{"formula": "interstitial H near the interface of amorphous SiO2 on amorphous InGaZnO4 (model 2)", "case": "site in a-InGaZnO4 at 3.5 Å from interface no. 2, bound to 1 O in the +1 state and to 1 Ga plus 1 In in the -1 state", "xc": "HSE06", "remark": "one site in one model; a charge may be bound only by the small cell; this method missed its lab check", "isotropic O-17 hyperfine coupling of the atom with the most spin (charge state 0) [MHz]": -51.1}
{"formula": "V_O + 2 F near the a-Al2O3/a-InGaZnO4 interface", "case": "z = 0.7 Å into amorphous InGaZnO4, with z = 0 at interface 2", "xc": "HSE06", "remark": "one site in one model; this method missed its lab check", "isotropic O-17 hyperfine coupling of the atom with the most spin (charge state +1) [MHz]": -60.7}